First-principles data

- a single Ge adatom on monolayer WSe2: transition-state theory on r²SCAN+rVV10 (remark: this method missed its lab check on barriers) rate per path of hopping in the easiest direction (25 °C) 270000 s⁻¹, rate per path of hopping in the easiest direction (100 °C) 5.1e+06 s⁻¹, rate per path of hopping in the easiest direction (250 °C) 1.4e+08 s⁻¹, rate per path of hopping in the easiest direction (400 °C) 9.3e+08 s⁻¹
- a single Ti adatom on Rh(111) under 3% of biaxial tension: transition-state theory on r²SCAN+rVV10 with PBEsol's prefactor (remark: not checked against measurements; the slab's magnetism may be an artefact) rate per path of hopping in the easiest direction (25 °C) 1.4e+07 s⁻¹, rate per path of hopping in the easiest direction (100 °C) 1.7e+08 s⁻¹, rate per path of hopping in the easiest direction (250 °C) 2.8e+09 s⁻¹, rate per path of hopping in the easiest direction (400 °C) 1.3e+10 s⁻¹
- Na/1T-PtSe2 monolayer (single adatom): transition-state theory on PBEsol with r²SCAN+rVV10's prefactor (remark: the same calculation in r2SCAN+rVV10 missed its lab check on barriers) rate per path of hopping in the easiest direction (25 °C) 5.6e+10 s⁻¹, rate per path of hopping in the easiest direction (100 °C) 1.2e+11 s⁻¹
- one adsorbed P atom on an W(110) substrate: transition-state theory on r²SCAN+rVV10 (remark: this method missed its lab check on barriers) rate per path of hopping in the easiest direction (25 °C) 0.0010 s⁻¹, rate per path of hopping in the easiest direction (100 °C) 1.4 s⁻¹, rate per path of hopping in the easiest direction (250 °C) 5300 s⁻¹, rate per path of hopping in the easiest direction (400 °C) 510000 s⁻¹
- single Pd atom adsorbed on clean GaAs(110): transition-state theory on r²SCAN+rVV10 (remark: this method missed its lab check on barriers; it lies within the top layers, so is no ordinary adatom) rate per path of hopping in the easiest direction (25 °C) 25000 s⁻¹, rate per path of hopping in the easiest direction (100 °C) 930000 s⁻¹, rate per path of hopping in the easiest direction (250 °C) 5.8e+07 s⁻¹, rate per path of hopping in the easiest direction (400 °C) 5.8e+08 s⁻¹
- adsorbed Mn monomer on Cu(111) stretched biaxially by 3%: transition-state theory on PBEsol with r²SCAN+rVV10's prefactor (remark: not checked against measurements; only a scale, as the barrier is under 3 kT) rate per path of hopping in the easiest direction (25 °C) 5e+11 s⁻¹, rate per path of hopping in the easiest direction (100 °C) 6.3e+11 s⁻¹, rate per path of hopping in the easiest direction (250 °C) 8.3e+11 s⁻¹, rate per path of hopping in the easiest direction (400 °C) 9.6e+11 s⁻¹
- single Na adatom on monolayer MoS2: transition-state theory on HSE06//r²SCAN+rVV10 with r²SCAN+rVV10's prefactor (remark: the same calculation in r2SCAN+rVV10 missed its lab check on barriers; the program warned about an electronic state; only a scale, as the barrier is under 3 kT) rate per path of hopping in the easiest direction (250 °C) 2.1e+11 s⁻¹, rate per path of hopping in the easiest direction (400 °C) 3.6e+11 s⁻¹
- a single Bi adatom on bare WC(0001), ending in W: transition-state theory on rev-vdW-DF2 with r²SCAN+rVV10's prefactor (remark: the same calculation in r2SCAN+rVV10 missed its lab check on barriers) rate per path of hopping in the easiest direction (25 °C) 110000 s⁻¹, rate per path of hopping in the easiest direction (100 °C) 2.8e+06 s⁻¹, rate per path of hopping in the easiest direction (250 °C) 1.2e+08 s⁻¹, rate per path of hopping in the easiest direction (400 °C) 9.1e+08 s⁻¹
- one adsorbed Os atom on an Ni(111) substrate: transition-state theory on RPBE (remark: the same calculation in r2SCAN+rVV10 missed its lab check on barriers; only a scale, as the barrier is under 3 kT) rate per path of hopping in the easiest direction (25 °C) 1.1e+11 s⁻¹, rate per path of hopping in the easiest direction (100 °C) 1.9e+11 s⁻¹, rate per path of hopping in the easiest direction (250 °C) 3.7e+11 s⁻¹, rate per path of hopping in the easiest direction (400 °C) 5.3e+11 s⁻¹
- one adsorbed Sb atom on an Mo(211) substrate: transition-state theory on RPBE with r²SCAN+rVV10's prefactor (remark: the same calculation in r2SCAN+rVV10 missed its lab check on barriers) rate per path of hopping in the easiest direction (25 °C) 60000 s⁻¹, rate per path of hopping in the easiest direction (100 °C) 1.9e+06 s⁻¹, rate per path of hopping in the easiest direction (250 °C) 9.7e+07 s⁻¹, rate per path of hopping in the easiest direction (400 °C) 8.6e+08 s⁻¹
- single Cl adatom on bare CoSi2(111), ending in a Si-Co-Si trilayer: transition-state theory on rev-vdW-DF2 with r²SCAN+rVV10's prefactor (remark: the same calculation in r2SCAN+rVV10 missed its lab check on barriers) rate per path of hopping in the easiest direction (25 °C) 7.7e+09 s⁻¹, rate per path of hopping in the easiest direction (100 °C) 2.9e+10 s⁻¹, rate per path of hopping in the easiest direction (250 °C) 1.3e+11 s⁻¹
- one adsorbed Na atom on an Hf(0001) substrate: transition-state theory on r²SCAN+rVV10 with PBEsol's prefactor (remark: this method missed its lab check on barriers; the program warned about an electronic state; the slab's magnetism may be an artefact; only a scale, as the barrier is under 3 kT) rate per path of hopping in the easiest direction (25 °C) 3.6e+11 s⁻¹, rate per path of hopping in the easiest direction (100 °C) 4.4e+11 s⁻¹, rate per path of hopping in the easiest direction (250 °C) 5.6e+11 s⁻¹, rate per path of hopping in the easiest direction (400 °C) 6.4e+11 s⁻¹
- one adsorbed Sb atom on an Os(0001) substrate: transition-state theory on PBEsol with r²SCAN+rVV10's prefactor (remark: the same calculation in r2SCAN+rVV10 missed its lab check on barriers) rate per path of hopping in the easiest direction (25 °C) 6.1e+08 s⁻¹, rate per path of hopping in the easiest direction (100 °C) 3.1e+09 s⁻¹, rate per path of hopping in the easiest direction (250 °C) 1.9e+10 s⁻¹, rate per path of hopping in the easiest direction (400 °C) 5.4e+10 s⁻¹
- Ga/1T-HfS2 monolayer (single adatom): transition-state theory on rev-vdW-DF2 with r²SCAN+rVV10's prefactor (remark: the same calculation in r2SCAN+rVV10 missed its lab check on barriers) rate per path of hopping in the easiest direction (25 °C) 1.9e+10 s⁻¹, rate per path of hopping in the easiest direction (100 °C) 4.7e+10 s⁻¹
- adsorbed Au monomer on Ag(111) stretched biaxially by 3%: transition-state theory on r²SCAN+rVV10 (remark: not checked against measurements) rate per path of hopping in the easiest direction (25 °C) 4.3e+10 s⁻¹
- Rh/1T-SnS2 monolayer (single adatom): transition-state theory on rev-vdW-DF2 with r²SCAN+rVV10's prefactor (remark: the same calculation in r2SCAN+rVV10 missed its lab check on barriers) rate per path of hopping in the easiest direction (25 °C) 4.2e-15 s⁻¹, rate per path of hopping in the easiest direction (100 °C) 1.3e-09 s⁻¹, rate per path of hopping in the easiest direction (250 °C) 0.0022 s⁻¹, rate per path of hopping in the easiest direction (400 °C) 6.5 s⁻¹
- one adsorbed Y atom on an Ti(0001) substrate: transition-state theory on PBEsol (remark: the same calculation in r2SCAN+rVV10 missed its lab check on barriers; the program warned about an electronic state; only a scale, as the barrier is under 3 kT) rate per path of hopping in the easiest direction (25 °C) 6.1e+10 s⁻¹, rate per path of hopping in the easiest direction (100 °C) 1.1e+11 s⁻¹, rate per path of hopping in the easiest direction (250 °C) 2e+11 s⁻¹, rate per path of hopping in the easiest direction (400 °C) 2.9e+11 s⁻¹
- a single Pd adatom on Si(100)-(2×1), with one H on each dimer atom: transition-state theory on rev-vdW-DF2 with r²SCAN+rVV10's prefactor (remark: the same calculation in r2SCAN+rVV10 missed its lab check on barriers; the adatom is metastable, as it's lower once it enters or rearranges the surface) rate per path of hopping in the easiest direction (25 °C) 25000 s⁻¹, rate per path of hopping in the easiest direction (100 °C) 1.1e+06 s⁻¹, rate per path of hopping in the easiest direction (250 °C) 8e+07 s⁻¹, rate per path of hopping in the easiest direction (400 °C) 8.6e+08 s⁻¹
- one adsorbed Zn atom on an Re(0001) substrate: transition-state theory on r²SCAN+rVV10 (remark: this method missed its lab check on barriers) rate per path of hopping in the easiest direction (25 °C) 8.1e+09 s⁻¹, rate per path of hopping in the easiest direction (100 °C) 2.5e+10 s⁻¹, rate per path of hopping in the easiest direction (250 °C) 8.9e+10 s⁻¹
- single F atom adsorbed on clean MgO(100): transition-state theory on rev-vdW-DF2 with r²SCAN+rVV10's prefactor (remark: the same calculation in r2SCAN+rVV10 missed its lab check on barriers; only a scale, as the barrier is under 3 kT) rate per path of hopping in the easiest direction (25 °C) 2.1e+12 s⁻¹, rate per path of hopping in the easiest direction (100 °C) 2.4e+12 s⁻¹, rate per path of hopping in the easiest direction (250 °C) 2.7e+12 s⁻¹, rate per path of hopping in the easiest direction (400 °C) 2.9e+12 s⁻¹
- one adsorbed Zn atom on an Ru(10-10) substrate: transition-state theory on r²SCAN+rVV10 with PBEsol's prefactor (remark: this method missed its lab check on barriers; the slab's magnetism may be an artefact) rate per path of hopping in the easiest direction (25 °C) 2.3e+07 s⁻¹, rate per path of hopping in the easiest direction (100 °C) 2.6e+08 s⁻¹, rate per path of hopping in the easiest direction (250 °C) 4.2e+09 s⁻¹, rate per path of hopping in the easiest direction (400 °C) 1.9e+10 s⁻¹
- adsorbed W monomer on Pt(111) stretched biaxially by 1.5%: transition-state theory on r²SCAN+rVV10 with PBEsol's prefactor (remark: not checked against measurements; the slab's magnetism may be an artefact) rate per path of hopping in the easiest direction (25 °C) 1900 s⁻¹, rate per path of hopping in the easiest direction (100 °C) 140000 s⁻¹, rate per path of hopping in the easiest direction (250 °C) 2e+07 s⁻¹, rate per path of hopping in the easiest direction (400 °C) 3e+08 s⁻¹
- one adsorbed Zn atom on an Pd(100) substrate: transition-state theory on r²SCAN+rVV10 with PBEsol's prefactor (remark: this method missed its lab check on barriers; the slab's magnetism may be an artefact) rate per path of hopping in the easiest direction (25 °C) 0.38 s⁻¹, rate per path of hopping in the easiest direction (100 °C) 160 s⁻¹, rate per path of hopping in the easiest direction (250 °C) 160000 s⁻¹, rate per path of hopping in the easiest direction (400 °C) 7.2e+06 s⁻¹
- isolated Ru atom on a WS2 monolayer under 3% in-plane biaxial tensile strain: transition-state theory on PBEsol with r²SCAN+rVV10's prefactor (remark: the same calculation in r2SCAN+rVV10 missed its lab check on barriers) rate per path of hopping in the easiest direction (25 °C) 7.8e-06 s⁻¹, rate per path of hopping in the easiest direction (100 °C) 0.031 s⁻¹, rate per path of hopping in the easiest direction (250 °C) 380 s⁻¹, rate per path of hopping in the easiest direction (400 °C) 72000 s⁻¹